Simulation summary

crystal, space group, case, theory, remark, result
cubic iridium (Ir), "Fm-3m, No. 225", "triangle-shaped iridium nanoisland containing 15 atoms on the (111) terrace, 6×6 cell, unreconstructed, 1 ML high in bulk stacking, all edges A steps (square microfacets)", PBEsol, -, lowering of its energy by relaxation 1.62 eV; mean bond length within the island 2.631 Å; mean height above the clean terrace 2.13 Å
gaseous CuH(vtms), -, name: hydrido(vinyltrimethylsilane)copper, binary-encounter-Bethe (BEB) theory on G0W0 levels//ωB97X-D3(BJ), not checked against measurements, peak total electron-impact ionization cross section 21.6 Å²; electron energy at the peak of the ionization cross section 80 eV
α-cristobalite SiO2(101) with 4.9 single silanols per nm², -, "surface O atom (bonded to 2 Si, and to Mg of the adsorbate; 1.7 Å below the adsorbate-free surface's top heavy atom) beside the adsorbed product of the step O-Mg(C5H5)* + O3 → O-Mg(C5H5O3)* (earlier: MgCp2 binds at O-H and loses Cp as CpH), coverage 0.61 per nm²", r2SCAN ΔSCF on r2SCAN+rVV10 geometries, "its lab check passed, but had no case like this; the product may have lower forms", "core-level O 1s binding energy (from the vacuum level of the adsorbate-free surface, calibrated to one measured line) 538.58 eV; core-level O 1s binding-energy shift (relative to the substrate's own line) 0.60 eV; initial-state part of the O 1s shift (relative to the substrate's own line) 0.77 eV; final-state (screening) part of the O 1s shift (relative to the substrate's own line) -0.17 eV"
the reaction HI* → H* + I* on Si-terminated tetragonal WSi2(112) precovered with 14.5 O per nm², -, 1.24 nm² cell, RPBE//rev-vdW-DF2, "the surface itself rearranges; the layer rearranges into a lower form than its reference; the layer has a lower arrangement that the search missed; the barrier may be too high, as the path starts above the reactants' lowest state; the layer rearranges into a higher form than its reference, and a lower one may exist; may include a further rebuilding of the surface", reverse activation barrier from the separately adsorbed products 2.86 eV
hexagonal gallium(III) nitride, -, "tin–fluorine defect pair (Sn_Ga–F_N), most stable geometry for each charge state", HSE06, not checked against measurements, "relaxation volume (charge +1, Fermi level at the valence band top) 11.2 Å³; relaxation volume (charge +1, Fermi level at the conduction band bottom) 17.3 Å³; slope of the formation energy with tensile biaxial strain in the (001) plane (charge +1, Fermi level at the valence band top) -243 meV/%; slope of the formation energy with tensile strain under uniaxial stress along [100] (charge +1, Fermi level at the valence band top, minimum over orientations) -93 meV/%; slope of the formation energy with tensile strain under uniaxial stress along [100] (charge +1, Fermi level at the valence band top, maximum over orientations) -62 meV/%"
"layered hexagonal Zn₀.₆₇Mg₀.₃₃O with Zr donors on 4.17% of the cation sublattice and compensating metal-site vacancies on 4.17% of it, flat layers imposed", -, "σ = 0, single SQS configuration, Zn₂₈Mg₁₆Zr₂O₄₈", r2SCAN+rVV10, -, mean Bader charge of Zn 1.30 e; mean Bader charge of Mg 1.74 e; mean Bader charge of Zr 2.57 e; mean Bader charge of O -1.45 e
"amorphous mixed oxide of indium, gallium and zinc in the atomic proportions 1:1:2", -, "O atom (bonded to 1 In, 2 Ga and 1 Zn; 3.49 Å from the defect) at interstitial H (charge -1; as H on metal; nearest metals Ga at 1.7 Å, Zn at 1.8 Å, Zn at 2.3 Å, Ga at 2.4 Å and Ga at 3.5 Å)", HSE06 on r2SCAN geometries, "such values missed their lab check; a learned potential made the glass; usually not the lowest form at this charge; the sign means little, as η is near 1", quadrupole coupling C_Q of ¹⁷O -2.08 MHz
diffusion of the pair of substitutional Si and a vacancy on Al sites along the Σ3 (111)[1-10] symmetric tilt grain boundary in CsCl-type IrAl, -, -, PBEsol, not checked against measurements, segregation energy from the same defect in bulk IrAl (negative if bound) 0.73 eV
sapphire (aluminium oxide), -, "gallium–fluorine defect pair (Ga_Al–F_O), charge 0, spin 1/2, about C1 symmetry, nucleus: Al with 6 O at 1.82 to 1.99 Å, 3.62 Å from the atom with the most spin", DD-PBE0 on HSE06 geometries, this charge is never the stable one, quadrupole coupling eQVzz/h of ²⁷Al -3.96 MHz; net spin on the atom (in its Voronoi cell) 0.003 electrons
Ru(acac)3* → Ru(CH₃C(O)CHC(CH₂)O)(acac)2* + H* step on ruthenium (0001) bearing 3.1 adsorbed C₂H₅ per nm², -, "1.59 nm² cell, acac: acetylacetonate", r2SCAN+rVV10//rev-vdW-DF2, the same calculation in rev-vdW-DF2 missed its lab check on clean surfaces' barriers; any barrier to entering the layer is left out, energy of the transition state relative to the gas-phase reactant -2.71 eV
gaseous Pt(acac)2, -, name: bis(acetylacetonato)platinum, binary-encounter-Bethe (BEB) theory on G0W0 levels//ωB97X-D3(BJ), not checked against measurements, total electron-impact ionization cross section at 8 eV 0.0492 Å²; total electron-impact ionization cross section at 10 eV 1.20 Å²; total electron-impact ionization cross section at 12 eV 3.11 Å²; total electron-impact ionization cross section at 15 eV 6.85 Å²; total electron-impact ionization cross section at 20 eV 15.2 Å²; total electron-impact ionization cross section at 30 eV 27.3 Å²
Ti diffusion along the Σ11 (113)[1-10] symmetric tilt grain boundary in bcc Mo, -, -, PBEsol, the same calculation in r2SCAN missed its lab check, segregation energy from its most stable site in bulk Mo (negative if bound) -0.20 eV
O vacancy with added 2 H near the interface of amorphous Al2O3 on ZnO(11-20), -, "0.5 Å deep in a-Al₂O₃, measured from interface 1", HISS, one site in one model; a lower structure may be missing; not checked against measurements, passivation reaction energy (negative if exothermic) exchanging atoms with H2 molecules (Fermi level at mid-gap of ZnO) -0.67 eV
bare Co(0001), -, "band of the bend of NH bonded to C and two Co (mixed with the bend of CH bonded to two C; the highest in wavenumber of 3 such; one mode per cell) at the reacting site after the step aniline → NHPh* + H* (aniline dissociates at a bond to H), 0.8 nm² cell", r2SCAN+rVV10, such values missed their lab check in r2SCAN+rVV10; the product may have lower forms, harmonic wavenumber 1155 cm-1
"InAs:Ga (F-43m, N_Ga = 5.6×10²⁰ cm⁻³, 3.12% of In sites)", -, "periodic impurity array (q = 0), undoped r2SCAN+rVV10 latt. params., w/o SOC", LAK on r2SCAN geometries, not checked against measurements, shift of the valence band edge on doping (aligned at the host's cores) -0.005 eV; spectral weight kept by the valence band edge 99 %; share of the valence band edge on Ga 0.5 %; shift of the conduction band edge on doping (aligned at the host's cores) -0.036 eV; spectral weight kept by the conduction band edge 99 %; share of the conduction band edge on Ga 2.2 %
"monoclinic ZrO₂(-111) bearing 2.3 terminal OH, 2.3 bridging OH and 2.3 H₂O per nm² (hydroxylated)", -, "reaction O-H* + AlCl3 → O-AlCl2* + HCl (first ligand exchange), cell area 1.33 nm²", HSE06-D3(BJ)//r2SCAN+rVV10, other bonds change too, "calculated gap of the thin slab with its surface states (at the transition state) 5.24 eV; calculated gap of the thin slab with its surface states (after the step, with any gaseous product gone) 5.27 eV; highest occupied level of the slab (after the step, with any gaseous product gone, relative to vacuum) -7.77 eV; lowest unoccupied level of the slab (after the step, with any gaseous product gone, relative to vacuum) -2.50 eV"
pristine InP (110) facet, -, "O atom (in O3Ru; bonded to Ru, and to In of the surface) of reacted RuO4 (split into O3Ru (on In and P) and O (on In and P)), surface coverage 0.68 nm⁻²", r2SCAN on r2SCAN+rVV10 geometries, other products may be lower, Bader charge of O (ground state) -0.81 e
amorphous In-Ga-Zn oxide (In:Ga:Zn = 2:3:1), -, "Ga atom (bonded to 5 O at 1.89 to 2.19 Å), defect-free, quenched sample 5", r2SCAN with semicore states, such values missed their lab check; a learned potential made the glass, quadrupole coupling C_Q of ⁷¹Ga -7.8 MHz
reaction Si2Cl6* → 2 SiCl3* on Si-terminated PtSi(011) (axes b < a < c) precovered with 5.7 Cl per nm², -, supercell area of 1.58 nm², r2SCAN+rVV10//rev-vdW-DF2, "the same calculation in rev-vdW-DF2 missed its lab check on clean surfaces' barriers; the surface itself rearranges; the layer rearranges into a higher form than its reference, and a lower one may exist; a lower path, on which other bonds change too, may exist", activation barrier from the adsorbed reactant 3.99 eV
3C-carborundum, "F-43m, No. 216", "vacancy–tellurium defect pair (V_Si–Te_Si), at the lowest point of the migration energy curve", HSE06, a rival form or path lies close; not checked against measurements, "lowest principal value of the elastic dipole (positive if it expands the crystal) (charge +1, Fermi level at the valence band top) -24.7 eV; middle principal value of the elastic dipole (positive if it expands the crystal) (charge +1, Fermi level at the valence band top) 3.1 eV; highest principal value of the elastic dipole (positive if it expands the crystal) (charge +1, Fermi level at the valence band top) 12.4 eV"
reaction of ZrCl₂I₂ with HI to form ZrClI₃ and HCl in the gas phase, -, -, CCSD(T)//ωB97X-D3(BJ), "the same calculation in ωB97M-V missed its lab check on activation energies; its basis overbinds saddles with such heavy atoms, so the barrier is probably too low", "activation enthalpy at 298 K (from separated reactants, singlet path) 31.5 kJ/mol"
reaction CCHCHCHC* → CHCHC* + CHC* on Al-terminated D0₂₃-ZrAl₃(110), -, -, r2SCAN+rVV10//rev-vdW-DF2, not checked against measurements, reaction energy (each species adsorbed separately) 0.37 eV
reaction Si₂H₆* → 2 SiH₃* on Si-terminated Mo₃Si(110) precovered with 3.7 PF₃ per nm², -, supercell area of 1.35 nm², rev-vdW-DF2, "the layer rearranges into a higher form than its reference, and a lower one may exist; the saddle is mainly another motion than the bond's breaking", Si-Si distance in the transition state (breaking bond) 2.39 Å; magnitude of the transition state's imaginary frequency (rigid slab) 59 cm-1; net Bader charge on the adsorbate in the transition state -0.22 e; zero-point correction to the forward barrier -0.03 eV
"AlN(0001), with three F for every four top Al atoms", -, "surface Al atom (bonded to F and 3 N; 1.8 Å below the adsorbate-free surface's top heavy atom; Al-F 1.66 Å, Al-N 1.87 to 1.90 Å; one of 2 alike) beside intact adsorbed AlCl3, coverage 1.00 per nm²", r2SCAN ΔSCF on r2SCAN+rVV10 geometries, "its lab check passed, but had no case like this; the slab has an unscreened polarization field; partly dissociated, with a bond stretched by over 18%; the slab's own field lowers the top's lines by roughly 0.55 eV against the substrate's; its calibration, in a metal, may not carry over; at best metastable, as a reacted form is lower; a bond of the surface opens", "core-level Al 2p3/2 binding energy (from the vacuum level of the adsorbate-free surface, calibrated to one measured line) 79.57 eV"
amorphous Ga-Zn oxide (Ga:Zn = 1:1), -, "O atom (bonded to 1 Ga and 2 Zn at 1.84 to 1.99 Å), defect-free, quenched sample 3", LAK on r2SCAN geometries, such values missed their lab check; a learned potential made the glass, quadrupole coupling C_Q of ¹⁷O 4.10 MHz
reaction 2 WOCl4(g) + 3 HCHO(g) → W(s) + WO2Cl2(g) + 3 CO(g) + 6 HCl(g), -, -, optB88-vdW//rev-vdW-DF2, "this method missed its lab check, putting depositions too far uphill", electronic reaction energy 3.38 eV; reaction free energy with each gas at 1 bar (200 °C) -0.43 eV; reaction free energy with each gas at 1 bar (300 °C) -1.12 eV; reaction free energy with each gas at 1 bar (400 °C) -1.80 eV
amorphous La2O3, -, "reaction La-O + NH3 → La-NH2 + H-O of one molecule with one La-O bond, at one 2.34 Å bond picked as typical, with the attacked La bonded to 7 O, and the leaving O to 4 La at angles of 96°, 102° and 102° to the bond", transition-state theory on r2SCAN+rVV10, "not checked against measurements; a learned potential made the glass; other bonds change too; the search is unsure in glasses with a metal; includes the molecule's move from another atom, where it may react more easily; the attacked bond doesn't fully break; a higher saddle may lie on the way; no tunnelling or back reaction", "log10 of the rate constant in s⁻¹ (once the molecule is beside the bond, 400 °C) 2.9; log10 of the rate constant in s⁻¹ (once the molecule is beside the bond, 900 °C) 7.3"
(001) slab of ZrO₂ in the monoclinic P21/c phase between shorted Ir(110) capacitor plates, -, "8 cation planes, film clamped to the polar phase's lattice, twofold axis a along the polar phase's long axis, fcc Ir strained to the film, abrupt single-domain model", PBEsol on r2SCAN+rVV10 geometries, the same calculation in HSE06 missed its lab check, electron barrier (mean of both interfaces) 1.17 eV; hole barrier (mean of both interfaces) 2.46 eV
amorphous In-Ga oxide (In:Ga = 3:1), -, "O atom (bonded to 3 In at 2.06 to 2.11 Å), defect-free, quenched sample 6", LAK on r2SCAN geometries, such values missed their lab check; a learned potential made the glass, quadrupole coupling C_Q of ¹⁷O 4.22 MHz
a free-standing (110) film of 6 cation layers cut from rutile (P42/mnm) TiO2, -, "2×1 cell, bare, doped with 1 La for Ti and 1 interstitial H per 38 Å² cell, dopants in the outermost cation layer", one-shot HSE06 on r2SCAN+rVV10 orbitals and geometries, not checked against measurements; one-shot gaps come out too wide in this compound; the k-mesh can miss a band edge, electron affinity (face near the dopants) 1.70 eV; electron affinity (far face) 4.40 eV; calculated band gap (counting any surface states) 3.94 eV
"amorphous mixed oxide of indium, gallium and zinc in the atomic proportions 3:2:1", -, "O atom (bonded to 2 In and 2 Ga; to 1 In and 2 Ga without the defect; 2.62 Å from the defect) at an O vacancy holding two H (charge 0; as two H on metals; the missing O was bonded to 2 In and 2 Ga; nearest metals Ga at 1.6 Å, Ga at 1.9 Å, In at 2.9 Å, In at 3.4 Å and In at 3.5 Å)", r²SCAN, not checked against measurements; a learned potential made the glass; includes a lasting rearrangement of the glass; with the core hole its sign may differ, initial-state O 1s binding-energy shift (relative to its element's mean in the defect-free film) 0.33 eV; initial-state O 1s binding-energy shift (relative to the same atom without the defect) 0.38 eV
phosphorus-doped In₂O₃ (Ia-3) with [P_In] = 1.9×10²¹ cm⁻³ (6.25% of that sublattice), -, "r2SCAN cell dimensions of the dopant-free crystal, periodic neutral dopants on 6-coordinate sites with O ligands, local point group 2, spin-orbit effects excluded", LAK on r2SCAN geometries, not checked against measurements, calculated band gap of the undoped host 1.915 eV